DFT results

At the r2SCAN+rVV10 level, Fe2Te (#164) (remark: doubtful) shows an elastic constant C44 of 12.02 GPa, an orbital moment of the most magnetic element of 0.071 μB and a Poisson's ratio (Hill average) of 0.264.

According to SevenNet-0 (machine-learned potential), IrCo10Ni3 (P3m1) has an elastic constant C44 of 65.69 GPa and a Poisson's ratio (Hill average) of 0.316.

According to DFT-PBEsol, AsP3 (#146) has an elastic constant C44 of 43.51 GPa, a Poisson's ratio (Hill average) of 0.292, a longitudinal speed of sound in a polycrystal of 4.408 km/s, a transverse speed of sound in a polycrystal of 2.390 km/s and an elastic Debye temperature of 295.4 K.

At the MACE-MPA-0 (machine-learned potential) level, CaZn2Sn2 (#69) shows an elastic constant C44 of 16.78 GPa, a Poisson's ratio (Hill average) of 0.366, a longitudinal speed of sound in a polycrystal of 3.482 km/s, a transverse speed of sound in a polycrystal of 1.603 km/s and an elastic Debye temperature of 186.4 K.

At the SevenNet-l3i5 (machine-learned potential) level, LaSc2NO2 (#164) shows an elastic constant C44 of 76.86 GPa, a Poisson's ratio (Hill average) of 0.288, a longitudinal speed of sound in a polycrystal of 6.532 km/s, a transverse speed of sound in a polycrystal of 3.564 km/s and an elastic Debye temperature of 499.6 K.

At the PET-OMat-S (machine-learned potential) level, VRh4Pt4 (#139) shows an elastic constant C44 of 153.8 GPa, a Poisson's ratio (Hill average) of 0.287, a longitudinal speed of sound in a polycrystal of 5.094 km/s, a transverse speed of sound in a polycrystal of 2.786 km/s and an elastic Debye temperature of 378.7 K.

At the PET-OMat-S (machine-learned potential) level, TiAg8 (#139) shows an elastic constant C44 of 39.45 GPa, a highest zone-centre vibration of the computed cell of 188.8 cm⁻¹, a Poisson's ratio (Hill average) of 0.370, a longitudinal speed of sound in a polycrystal of 3.619 km/s, a transverse speed of sound in a polycrystal of 1.642 km/s and an elastic Debye temperature of 211.1 K.

According to PET-MAD-S 1.6 (machine-learned potential), Pd6AuSn (#187) has an elastic constant C44 of 37.12 GPa, a highest zone-centre vibration of the computed cell of 201.0 cm⁻¹, a Poisson's ratio (Hill average) of 0.367, a longitudinal speed of sound in a polycrystal of 4.182 km/s, a transverse speed of sound in a polycrystal of 1.918 km/s and an elastic Debye temperature of 256.0 K.